Simulation summary

| compound | space group | system | method | remark | result |
|---|---|---|---|---|---|
| amorphous phase of In-Ga-Zn-O with 4:1:1 cation stoichiometry | - | O atom (bonded to 3 In and 1 Ga; 2.45 Å from the defect) at an O vacancy holding one H (charge +1; as H on metal; the missing O was bonded to 2 In and 2 Ga; nearest metals Ga at 1.8 Å, Ga at 2.0 Å, In at 2.3 Å, In at 2.4 Å and Ga at 3.4 Å) | DFT (r2SCAN) | such values missed their lab check; a learned potential made the glass | C_Q(¹⁷O) 3.21 MHz; electric field gradient asymmetry parameter 0.14 |
| zinc blende SiGe | No. 216 | Ta substituting for Si (Ta_Si), an ordered alloy, net spin 0 μB at charge +1 and 1 μB at charge 0, in a metastable form at charge +1 | HISS | this method missed its lab check | (0/+) level relative to the valence band maximum 0.18 eV; (0/+) level's depth below the conduction band minimum 1.17 eV |
| AlN, layered hexagonal, buckling suppressed by constraint, B dopant on 4.17% of cation sites | - | clamped to the wurtzite phase's (0001) plane at -1% biaxial strain, one quasi-random Al46B2N48 cell | DFT-LDA | not checked against measurements | a-axis lattice constant 3.036 Å; c-axis lattice parameter 4.494 Å |
| 4H-silicon carbide | No. 186 | Sb substituting for C (Sb_C), 4H polytype, hexagonal (h) C site, neutral, 1 unpaired electron, 1e20 defects/cm³, averaged over directions | PBEsol (partly with r²SCAN force constants) + T-matrix and Boltzmann transport | the same calculation in r2SCAN missed its lab check; leaves out scattering by the defect's spin or reorientation; from a small supercell, whose images affect the defect strongly; sensitive to a small gap between the defect's levels | reduction in lattice thermal conductivity at room temperature 71 %; increase in inverse thermal conductivity at room temperature 5.6 m K/kW |
| monoclinic hafnium oxide | No. 14 | Cu at an interstitial site (Cu_i), charge +3, atom: O with 1 Cu at 1.83 Å and 3 Hf at 2.18 to 2.24 Å, 1.8 Å from the defect | DFT (r2SCAN) | - | ground-state partial charge on oxygen from Bader analysis -1.16 e; shift in the QTAIM atomic charge of O from its value in the defect-free crystal 0.14 e |
| noncrystalline SiO2 with a surface Si-CH3 concentration of 4.1 per nm² | - | reaction C-H* + RuO4 → C-(RuO4·H)*, 1.45 nm² cell, gas at 10 Pa | transition-state theory on rev-vdW-DF2//r²SCAN+rVV10 | this method missed its lab check on sticking probabilities; a lower, reacted state exists; may include the release of crowding strain; one patch of a glass that a learned potential made; the product can fall back, so it assumes a further step that takes 1 s; the slab may have a lower form | common logarithm of the net per-site reaction rate in s⁻¹ at 150 °C, competition from other reactions ignored -10.0; common logarithm of the net per-site reaction rate in s⁻¹ at 250 °C, competition from other reactions ignored -8.1; common logarithm of the net per-site reaction rate in s⁻¹ at 350 °C, competition from other reactions ignored -7.1; common logarithm of the net per-site reaction rate in s⁻¹ at 450 °C, competition from other reactions ignored -7.6 |
| proton bound to O at the 180° domain wall on (100) in tetragonal BaTiO3 | - | with a and b clamped to SrTiO3, charge +1, defect at (0.5, 0.5, 0) of the non-polar parent's cell, one defect per 65 Å² of wall | LDA on r²SCAN+rVV10 geometries | not checked against measurements; uncorrected for its images' field, which can attract the wall | E_bind (defect–wall, positive when attractive) 0.031 eV; absolute energy difference between the two domains 0.000 eV |
| amorphous phase of In-Ga-Zn-O with 3:1:2 cation stoichiometry | - | In atom (bonded to 6 O; 3.45 Å from the defect) at interstitial H (charge -1; as a hydroxyl; nearest metals Zn at 2.3 Å, Zn at 2.5 Å, In at 2.6 Å, In at 2.6 Å and In at 2.9 Å) | DFT (r2SCAN) | such values missed their lab check, which had only other elements; a learned potential made the glass; it may ionize in a larger cell; metals trap two of the electrons, and in HSE06 such forms are almost never as stable as charge +1 | ¹¹⁵In quadrupolar coupling constant C_Q -193 MHz; electric field gradient asymmetry parameter 0.56 |
| amorphous TiO2 surface with an OH density of 4.1 nm⁻² | - | reaction [C5H13O2Si]* + Ru(tmm)(CO)3 → [C5H13O2Si]Ru(tmm)(CO)2* + CO (Ru(tmm)(CO)3 = tricarbonyl(trimethylenemethane)ruthenium) at a full inhibitor layer of trimethoxy(propyl)silane (bound by Si(nPr)(OMe)3 + H* → SiC5H13O2* + CH4O; 2.0 per nm²), 1.46 nm² cell | rev-vdW-DF2//r²SCAN+rVV10 | not checked against measurements; an unconfirmed saddle; one patch of a glass that a learned potential made | transition-state level, with the zero of energy at the separated reactants 1.13 eV; barrier height measured from the adsorbed state 1.71 eV |
| amorphous phase of In-Ga-Zn-O with 4:2:3 cation stoichiometry | - | O atom (of a hydroxyl; neighbours Zn at 2.09 Å (which has 5 O), In at 2.18 Å (6 O), In at 2.34 Å (6 O); H at 0.994 Å; 0.99 Å from the defect) at interstitial H (charge +1; as a hydroxyl; nearest metals Zn at 2.3 Å, In at 2.6 Å, In at 2.6 Å, Zn at 2.6 Å and In at 3.0 Å), 1 eV broadening, energy scale calibrated to ZnO's measured peak | r²SCAN with a full core hole | such values missed their lab check; a learned potential made the glass; the structure isn't a minimum in HSE06; includes a lasting rearrangement of the glass | leading-edge position of the O K-edge XAS at σ_abs = 0.25 Mb 533.34 eV; O K-edge XAS centroid (528–548 eV) 539.30 eV; X-ray absorption peak energy E_p (O K edge, 1st of 2 peaks) 535.5 eV; E_peak (O K-edge XAS, 2nd of 2 peaks) 538.9 eV |
| rutile SnO2 | P42/mnm | Ga on Sn's site, charge -1, atom: Sn with 6 O at 2.05 to 2.09 Å, 3.1 Å from the defect | HSE06 ΔSCF on r²SCAN geometries | such values missed their lab check, which had only other elements | Sn 3d core-level shift relative to the perfect crystal -0.45 eV |
| Si(110), with one H on each top Si atom | - | Cl atom (in Cl2HMoO2; bonded to Mo; one of 2 alike) of reacted MoO2Cl2 (turned into Cl2HMoO2 (with H from the slab, on Si)), coverage 0.80 per nm² | r²SCAN+rVV10 | other products may be lower | bonded Cl–Mo distance 2.29 Å; height relative to the topmost heavy atom of the surface before adsorption 5.1 Å |
| molybdenum disilicide | No. 139 | C11b structure, in tension along [111], other stresses relaxed | DFT (r2SCAN) | past the first instability in r2SCAN | true tensile stress σ at ε = 18.8% 38.2 GPa; true tensile stress σ at ε = 20% 36.3 GPa |
| cubic dysprosium oxide | - | S substituting for O (S_O) | DD-RSH-CAM | - | nearest-neighbour S–Dy distance, charge state -1 2.49 Å; off-center distance of the S dopant, charge state -1 0.42 Å; nearest-neighbour S–Dy distance, charge state -2 2.49 Å; off-center distance of the S dopant, charge state -2 0.41 Å |
| non-crystalline In2O3 | - | O atom (bonded to 3 In; to 4 In without the defect; 3.55 Å from the defect) at interstitial H (charge -1; as H on metal; nearest metals In at 1.8 Å, In at 2.2 Å, In at 2.8 Å, In at 3.4 Å and In at 3.5 Å) | LAK on r²SCAN geometries | such values missed their lab check; a learned potential made the glass; usually not the lowest form at this charge | C_Q(¹⁷O) 2.97 MHz |
| amorphous phase of In-Ga-Zn-O with 10:1:1 cation stoichiometry | - | O atom (bonded to 3 In and 1 Zn at 1.93 to 2.32 Å), defect-free, quenched sample 1 | DFT (r2SCAN) | such values missed their lab check; a learned potential made the glass | C_Q(¹⁷O) -2.62 MHz; electric field gradient asymmetry parameter 0.45 |
| low-density amorphous InGaZnO4 (5.24 g/cm³) | - | Zn atom (bonded to 4 O; 3.15 Å from the defect) at interstitial H (charge +1; as a hydroxyl; nearest metals Ga at 2.3 Å, Zn at 2.6 Å, In at 2.6 Å, Zn at 3.1 Å and Zn at 3.4 Å) | HSE06 on r²SCAN geometries | such values missed their lab check; a learned potential made the glass | C_Q(⁶⁷Zn) -21.1 MHz |
| gas-phase reaction TeH(OtBu) → TeH(OH) + Me2C=CH2 | - | - | r²SCAN-D4//PBE0-D3(BJ) | not checked against measurements | reaction enthalpy at 298 K 69.6 kJ/mol |
| gas-phase dissociation 1-C4F8⁺ → CF2CFCF2 + CF3⁺ | - | parent molecule: octafluoro-1-butene | ωB97M-V//ωB97X-D3(BJ) | not checked against measurements | 0 K dissociation energy 2.42 eV |
| reaction C10H17N2O8⁺(aq) ⇌ C10H16N2O8(aq) + H⁺(aq) | - | ligand, in any protonation state: ethylenediaminetetraacetate | ωB97M-V/SMD//B3LYP-D4 with 12 explicit outer waters | the method's mean absolute error on like measurements is 1.1 log units | −log K_a at 25 °C 3.5; standard free energy of reaction (ΔG°_r, 25 °C) 20.2 kJ/mol |
| amorphous phase of In-Ga-Zn-O with 5:1:3 cation stoichiometry | - | O atom (bonded to 4 In; 3.03 Å from the defect) at interstitial H (charge -1; as a hydroxyl; nearest metals Ga at 2.4 Å, Ga at 2.6 Å, Zn at 2.6 Å, In at 2.7 Å and In at 2.8 Å) | LAK on r²SCAN geometries | such values missed their lab check; a learned potential made the glass; it may ionize in a larger cell; metals trap two of the electrons, and in HSE06 such forms are almost never as stable as charge +1; includes a lasting rearrangement of the glass; the sign means little, as η is near 1 | C_Q(¹⁷O) 1.34 MHz |
| the aqueous cleavage of the Hf-O bond of Hf(OH)2F-OHf(OH)3 (a cluster model of HfO2) by OH⁻ | - | 3 further explicit waters, etchant at 1 mol/L, hydrolysis | ωB97M-V/C-PCM//B3LYP-D4 | this method missed its lab check; includes the metal's uptake of water; the metal may hold too few waters; forms with a further bridge, which can be much lower, were left out | relative Gibbs energy of the pre-reactive complex (25 °C, separated reactants as zero) -230.1 kJ/mol; Gibbs free energy of activation for Hf–O bond cleavage at 25 °C relative to the separated reactants -167.3 kJ/mol; product-complex free energy at 25 °C, referenced to the free reactants -167.2 kJ/mol |
| the gas-phase reaction ReO3(NEt2) → ReO3 + NEt2 | - | - | ωB97M(2)//PBE0-D3(BJ) | not checked against measurements | DH_298 (bond dissociation enthalpy) 362.4 kJ/mol |
| Mg at the Σ17 (410)[001] symmetric tilt grain boundary in fcc Cu | - | substituting for Cu, 1.26 solute atoms per nm² | DFT (r2SCAN) | - | closest Mg-Cu approach 2.68 Å; Q_Bader of solute Mg 1.60 e; change in grain boundary normal expansion with respect to the clean boundary 0.06 Å |
| dissociative ionization of gaseous InH2(OH2) to InH2⁺ + H2O + 2e⁻ by electron impact | - | - | PBE0-D3(BJ)//ωB97X-D3(BJ) | not checked against measurements | thermochemical threshold at 0 K 7.04 eV |
| gaseous GeMe2(NH2)⁺ | - | singlet, cation of: amidodimethylgermanium | ωB97X-D3(BJ) | - | Ge(center)–C(ligand) distance 1.909 Å; d(Ge–N) 1.746 Å; ∠C–Ge–C 126 degrees; bond angle ∠(C–Ge–N) 117 degrees |
| diamond (carbon) | - | Cl on a lattice site (Cl_C), charge -1, spin 1, about C2v symmetry, nucleus: C with 4 C at 1.53 to 1.54 Å, 3.72 Å from the atom with the most spin, mean of 4 alike | r²SCAN on HSE06 geometries | in a test radical the isotropic part was over 25% off the all-electron value | isotropic ¹³C hyperfine coupling constant 8.53 MHz; dipolar part of the ¹³C hyperfine interaction, (A∥ − A_iso)/2 0.62 MHz |
| W (110), bare | - | reaction HfCp(NMe2)3 → Hf(C5H5)(NMe2)2* + NMe2* (HfCp(NMe2)3 = (cyclopentadienyl)tris(dimethylamido)hafnium) at a full inhibitor layer of thiophene (bound by thiophene → C4H4S*; 2.7 per nm²), 1.48 nm² cell, gas at 10 Pa | transition-state theory on rev-vdW-DF2//r²SCAN+rVV10 | not checked against measurements; other bonds change too; with estimated vibrations | lg(k/s⁻¹) for the reaction starting from the adsorbed state, 250 °C -3.2 |
| wurtzite aluminum nitride | No. 186 | As substituting for N (As_N), charge 0, atom: Al with 3 N at 1.87 to 1.88 Å and 1 As at 2.23 Å, 2.2 Å from the defect | r²SCAN ΔSCF | such values missed their lab check, which had only other elements | Al 2p core-level shift relative to the perfect crystal -0.51 eV; Al 2p BE shift due to initial-state effects, relative to the perfect lattice -0.24 eV; final-state contribution to the Al 2p core-level shift relative to the perfect crystal -0.27 eV |
| hydroxyl-terminated monoclinic ZrO2(-111) with 4.5 bridging OH/nm², loaded with 0.8 HF/nm² | - | 1.33 nm² cell | r²SCAN+rVV10 | a rebuilt layer, which a real surface needn't reach | ΔE_vac vs. the unmodified surface (referenced to the potential deep in the slab) 0.10 eV |
| tetragonal (P42/nmc) HfO2 with Gd on 6.25% of the cation sites and compensating vacancies on 1.56% of the O sites | - | clamped to the polar phase's (001) plane at +2% biaxial strain, in its own lowest orientation, one quasi-random Hf30Gd2O63 cell | DFT (PBEsol) | the same calculation in r2SCAN+rVV10 missed its lab check; the tetragonal cell is distorted, and is tetragonal only on average | direction-averaged clamped-strain static permittivity 27.2; static relative permittivity perpendicular to the film plane, strain held fixed, 4-fold axis lying in the plane 27.9; ε_min^S (static, smallest principal value) 18.0; middle principal static relative permittivity at fixed strain 27.6; maximum principal value of the clamped static dielectric tensor (constant strain) 36.0 |
| first intermediate in the aqueous cleavage of the Si-O bond of Si(OH)3-OGa(OH)2(H2O) (a cluster model of a silicate of Ga) by water | - | 3 further explicit waters, in pure water, associative path; at this point: adduct | B3LYP-D4/C-PCM | - | distance between the central Si and the leaving O 1.775 Å |